G₀W₀@r²SCAN predicts that InZrSe2S (P-3m1) has a G₀W₀ onset energy for fast impact ionization by hot electrons of 5.4 eV, a G0W0 onset of fast hole-initiated impact ionisation of 3.7 eV, a hot-electron lifetime 15 eV above the conduction band edge (G0W0) of 0.53 fs and a calculated G0W0 band gap used for the impact ionization rates of 1.36 eV.
Boltzmann equation in r²SCAN predicts that RbBaYWO6 (P4/nmm) has a Wigner coherence term as a fraction of the total lattice thermal conductivity at room temperature (r2SCAN, Boltzmann transport) of 5.74 %, a max/min LTC anisotropy at room temperature (DFT-r2SCAN + BTE) of 1.21, a smallest eigenvalue of the κ_L tensor at room temperature (r2SCAN-BTE) of 4.81 W/(m·K), an average phonon linewidth-to-frequency ratio at room temperature from the Boltzmann transport equation with r2SCAN of 1.82 % and a direction-averaged lattice contribution to the thermal conductivity at room temperature from Boltzmann transport theory at the r2SCAN level of 5.47 W/(m·K).
r2SCAN meta-GGA predicts that magnesium rhodium arsenide (Mg2RhAs) (P6_3/mmc) has a crystallographic density D_x of 5.44 g/cc, an energy relative to competing phases of 163 meV/atom, a cohesive energy of 3.46 eV per atom and a density of states at the Fermi level of 0.28 per eV per atom.
r2SCAN meta-GGA predicts that a (100) slab of KCu2SiS2F3 (P-4) has a specific surface energy of 0.63 J m⁻².
r2SCAN meta-GGA predicts that LiRu2Ir2Pd intermetallic (P4/mmm) has an average volume per atom of 13.6 Å^3/atom.
r2SCAN meta-GGA gives thulium sulfide (Tm11S14) (P-1) a B_0 of 77 GPa.
r2SCAN meta-GGA predicts that zinc palladium oxide (Zn2PdO3) (P4_2/mmc) has a crystallographic density D_x of 6.53 g/cc, an energy relative to competing phases of 45 meV/atom and a cohesive energy of 3.84 eV per atom.
r²SCAN, of the electrons alone, at long wavelengths predicts that Cs2Sc(HPO3)2Cl (P-3m1) has an optical birefringence of 0.060 and an optical index n of 1.628.